the gas-phase reaction Si(iBu)F3 → SiHF3 + Me2C=CH2
functional: transition-state theory on PBE0-D3(BJ)
remark: not checked against measurements
lg(k∞/s⁻¹) at T = 200 °C: -20.0
lg(k∞/s⁻¹) at T = 300 °C: -14.2
lg(k∞/s⁻¹) at T = 400 °C: -10.2

the gas-phase reaction GaCl2(NEtMe) → GaCl2(NHMe) + C2H4
functional: transition-state theory on CCSD(T)//PBE0-D3(BJ)
remark: not checked against measurements
lg(k∞/s⁻¹) at T = 200 °C: -20.5
lg(k∞/s⁻¹) at T = 300 °C: -14.6
lg(k∞/s⁻¹) at T = 400 °C: -10.4

gas-phase EI fragmentation SiCl₂BrI + e⁻ → [SiCl₂Br]⁺ + I + 2e⁻
functional: PBE0-D3(BJ)//ωB97X-D3(BJ)
remark: not checked against measurements
thermodynamic threshold (T = 0 K): 10.86 eV

borophosphosilicate glass (Si₂₈B₆P₄O₇₅, B:P:Si = 3:2:14), reaction P-O + H2O → P-OH + H-O of one molecule with one P-O bond, one scissile bond (1.57 Å, chosen for a low TS), attacked P center bound to 4 O, leaving-group O to 1 P and 1 Si at 128° to the scissile bond
functional: PBE0-D3(BJ) on r2SCAN+rVV10 geometries
remark: not checked against measurements; the glass is a bond-switching model
reactant complex energy with respect to the isolated molecule and the empty glass: -0.46 eV

CuAl (C2/m), (110) surface, outer planes as cut: Al/Cu/Cu/Cu at depths of 0.0/0.2/0.6/1.0 Å, axes: 12.1 × 4.1 × 6.9 Å
functional: rev-vdW-DF2
remark: not checked against measurements
specific surface energy (at mid-range chemical potentials): 1.60 J/m²
specific surface energy (Al-poor limit): 1.58 J/m²
specific surface energy (Al-rich limit): 1.62 J/m²

non-crystalline SiBCN with 8 atom % H (represented by Si₂₈B₂₄N₅₄C₈H₁₀), one Ar atom, at the bottleneck of one simulation cell, in a ring of 8 Si, 3 B and 11 N atoms, centered 1.98 Å from the nearest atom of the unperturbed glass, shortest contact Ar–H 2.27 Å
functional: PBE0-D3(BJ) on r2SCAN+rVV10 geometries
remark: not checked against measurements; the glass is a bond-switching model; counted from a lower form of the glass
energy barrier for diffusion along the easiest path through the glass (highest point minus lowest-energy site): 1.69 eV

aniline adsorbed on a free monolayer of MoS2, molecular adsorbate, areal density 0.72 nm⁻²
functional: RPA+rSE@PBEsol//r2SCAN+rVV10
remark: not checked against measurements
Ead (negative values indicate attraction to the surface): -0.64 eV

Σ33 (554)[1-10] STGB in FCC Cu
functional: r2SCAN
remark: may depend on the cell's size
largest interstitial void radius, measured to the nearest nucleus: 1.99 Å

C (Fd-3m), W on C's site, neutral, 2 unpaired electrons, 1e20 defects/cm³
functional: PBEsol (partly with r2SCAN force constants) + T-matrix and Boltzmann transport
remark: the same calculation in r2SCAN missed its lab check; leaves out scattering by the defect's spin or reorientation; from a small supercell, whose images affect the defect strongly
LTC at 300 K with the defect modelled solely by its mass difference ΔM: 495 W/(m K)
phonon thermal conductivity at 300 K with defect-induced force-constant changes but no mass difference: 681 W/(m K)

(101) surface of α-cristobalite SiO₂ with a single-silanol density of 4.9 nm⁻², etch step (*O)2SiF2 + COF2(g) → (*O)SiF3 + *OCOF (COF2 breaking the Si-O back bond; once the site has reacted with 1 HF), 1.63 nm² surface cell
functional: r2SCAN+rVV10
remark: this method missed its lab check on barriers
forward barrier from the adsorbed state: 1.95 eV
ΔETS vs. isolated reactants: 1.49 eV
reverse activation energy: 1.78 eV

first intermediate in the aqueous cleavage of the Si-N bond of Si(NH2)3-NHCH3 (a cluster model of SiCN) by F⁻, 3 further explicit waters, etchant at 1 mol/L, associative path; at this point: adduct
functional: ωB97M-V/SMD//B3LYP-D4
Wiberg bond order (WBO) of the silicon–nitrogen bond to the leaving group: 0.57
IAO atomic charge at the Si centre: 1.73 e
net atomic charge of the leaving N from IAO population analysis: -0.82 e
WBI of the newly formed Si–F bond: 0.41

amorphous In-Ga-Zn oxide (In:Ga:Zn = 1:1:2), 11 O atoms (those within 4 Å of the defect) at an O vacancy (charge 0; the missing O was bonded to 2 In and 2 Zn; nearest metals Zn at 1.7 Å, In at 1.8 Å, In at 2.5 Å, Zn at 2.6 Å and Zn at 3.5 Å)
functional: r2SCAN
remark: not checked against measurements; a learned potential made the glass
site-averaged initial-state O 1s CLBE shift relative to the same sites without the defect: -0.03 eV